CsBiSeTe in R3m | mBEEF (remark: doubtful) | directional harmonic mean hole mass ⟨1/m_h*⟩⁻¹ 0.763 m_0
AgCuAl6 in Fm-3m | PET-OMAD-S (machine-learned potential) | bulk modulus 96 GPa